In the lab, FeCl3 (R-3) shows a density of 2.9 g/cm³ (given as specific gravity) and a cohesive energy of 3.0595 eV per atom (standard enthalpy of atomisation at 298 K). r2SCAN meta-GGA predicts that FeCl3 [Cm] has a density of 2.62 g/cm³, an energy above competing phases of 39 meV/atom and a cohesive energy of 3.19 eV/atom.
As measured, La2Si2O7 (monoclinic, P21/c) has a density of 4.85 g/cm³. r2SCAN meta-GGA predicts that La2Si2O7 [C2/m] has a density of 4.58 g/cm³ and a cohesive energy of 6.80 eV/atom.
r2SCAN meta-GGA gives HfV2S4 [P21212] a net magnetic moment of 0.00 μB/atom.
HSE06 hybrid DFT predicts that BaCoMnOSe2 [P2_1/m] has a calculated band gap of 2.93 eV.
HSE06 hybrid DFT gives Na2ICl3 [P63/mmc] a calculated least direct gap of 2.38 eV.
GGA-PBEsol predicts that Mn4Al3Si5 [P4mm] (remark: the magnetic order is undecided) has a net magnetic moment of 0.08 μB/atom.
r2SCAN meta-GGA gives BaHf2O6Sr [I-42m] a density of 7.96 g/cm³, an energy above competing phases of 14 meV/atom and a cohesive energy of 7.00 eV/atom.
r2SCAN meta-GGA predicts that AsBiMn2Ni2 [I-42d] has a largest atomic moment of 3.83 μB, a magnetisation of 0.95 T, a size of the spin polarisation at Fermi level of 58 % and a lead of parallel spins over the best other order of 151 meV per magnetic atom.
r2SCAN+rVV10 predicts that NaOH [P21/c] has a bulk modulus of 42 GPa.
RPBE against the same mixture predicts that Hf2N6Zr3 [C2/m] (compare: mixture) has an energy in RPBE above the mixture of its competing phases of 15 meV per atom.
optB86b-vdW predicts that ClPaSe2 [Pm] has a formation energy of -1.51 eV/atom.
r2SCAN meta-GGA predicts that LuScCm2O6 [C2/m] has a formation energy of -3.63 eV/atom.
GGA-PBE gives BaSn [P2_12_12_1] a density of 5.41 g/cm³, an energy above competing phases of 51 meV/atom and a cohesive energy of 3.19 eV/atom.
GGA-PBE predicts that BIr2Tm [P6_222] has a density of 15.03 g/cm³, an energy above competing phases of 63 meV/atom and a states at Fermi level of 0.59 per eV per atom.
Measurements on CoP3 (Im-3) find a formation enthalpy of -0.5304 eV/atom (298 K, relative to white phosphorus). r2SCAN meta-GGA predicts that cobalt triphosphide skutterudite has a formation energy of -0.51 eV/atom.
r2SCAN+rVV10 predicts that C3Sb [P-3m1] has a net magnetic moment of 0.00 μB/atom.
r2SCAN+rVV10 gives Br6Li2Tc [C2/m] a largest atomic moment of 1.97 μB, a magnetisation of 0.00 T, a size of the spin polarisation at Fermi level of 0.0 % and a lead of parallel spins over the best other order of -5.5 meV per magnetic atom.
HSE06 hybrid DFT predicts that CdHg4O4 [C2/m] has a calculated band gap of 1.30 eV.
r2SCAN+rVV10 predicts that BeCl5La [C2/c] has a formation energy of -2.30 eV/atom.
HSE06 hybrid DFT gives AuO2Sc [R-3m] a calculated least direct gap of 2.95 eV.
r2SCAN meta-GGA gives Co2N3Sr3 [I4/mmm] a density of 4.87 g/cm³, an energy above competing phases of -12 meV/atom, a cohesive energy of 4.31 eV/atom and a states at Fermi level of 0.32 per eV per atom.
GGA-PBE gives NaMn6Ge6 [P6/mmm] a formation energy of -0.10 eV/atom.
r2SCAN meta-GGA predicts that LaIr2Ga3 [P6/mmm] has a net magnetic moment of 0.00 μB/atom.
an optimally tuned hybrid (PBE-based, with a spin-orbit correction) gives NOBr (nitrosyl bromide) [Pnma] a calculated excess of the least direct gap over the band gap, by the optimally tuned hybrid of 0.00 eV.